Formula & Symmetry & Theory & Result & experimental value \\
\hline
Rh2PdAl8 & P-1 & r²SCAN & interband ε2 (0.5 eV) 71; interband ε2 (0.75 eV) 42; interband ε2 (1 eV) 28; interband ε2 (1.25 eV) 25; interband ε2 (1.5 eV) 21; interband ε2 (2 eV) 15 & - \\
LiCeTe2 & R-3m & r2SCAN+rVV10 & electron density of states mass 2.0 m_e; effective density of conduction states at 300 K 7.2e+19 per cm³; distance to the next conduction band of its spin 0.05 eV; hole density of states mass 29 m_e; effective density of valence states at 300 K 3.9e+21 per cm³; distance to the next valence band of its spin 0.63 eV & - \\
Ta2Co2In & P4/mbm & r²SCAN & states at Fermi level with spin-orbit coupling 0.29 per eV per atom & - \\
LaRh3SiB & Cmcm & r²SCAN & states at the Fermi level per eV per atom of its element (La 5d) 0.26; states at the Fermi level per eV per atom of its element (La 4f) 0.050; states at the Fermi level per eV per atom of its element (Rh 4d) 0.18; states at the Fermi level per eV per atom of its element (Si 3p) 0.19; states at the Fermi level per eV per atom of its element (B 2p) 0.16 & - \\
In2Ga4Sn & Cmmm & r²SCAN & width of hyperbolic range 0.00 eV; mean interband ε2 from 800 to 2500 nm 109 & - \\
Y2PtAgGa4 & Amm2 & r²SCAN & plasma frequency 3.33 eV; rms Fermi velocity 5.39 ×10⁵ m/s; resistivity times mean free path 26.1 ×10⁻¹⁶ Ω m²; lowest plasma frequency 2.70 eV; highest plasma frequency 3.70 eV; resistivity times mean free path along best axis 20.8 ×10⁻¹⁶ Ω m² & - \\
SrC2O4·H2O & P-1 & r2SCAN shifted to the HSE06 gap & refractive index at 589 nm (at 56° from a) 1.47; refractive index at 589 nm (at 17° from c) 1.58; refractive index at 589 nm (at 31° from b) 1.66 & - \\
CaFeRhGe2 & I-4m2 & r²SCAN & field gradient Vzz (Ca) -1.42 ×10²¹ V/m²; field gradient's asymmetry (Ca) 0.26; quadrupole coupling size (Ca) 1.40 MHz; highest NQR line (Ca) 0.298 MHz; field gradient Vzz (Fe) -1.90 ×10²¹ V/m²; field gradient's asymmetry (Fe) 0.37 & - \\
Tl2IrI2Br4 & C2/m & r2SCAN+rVV10 shifted to the HSE06 gap & calculated onset above band gap 0.12 eV; onset of direct absorption at 10 per μm 0.98 eV; direct absorption at 589 nm 8.2 per μm; efficiency of an ideal solar cell 0.5 μm thick by direct absorption 23.8 % & - \\
MnNi3 & P6_3/mmc & r²SCAN & magnetisation 1.47 T; spin polarisation at Fermi level -56 % & MnNi3 (Pm-3m): saturation magnetisation 1.13 T (aged for maximum atomic ordering, approximate value) \\
Mn7B3 & P6_3mc & r²SCAN & mean Bader basin volume (Mn) 10.7 Å³; mean Bader basin volume (B) 10.0 Å³ & - \\
ScCu4ZnAl2 & R-3m & r²SCAN & electrons per atom (filled shells, Al 3p) 3.0; band centre from the Fermi level (filled shells, Al 3p) -3.40 eV & - \\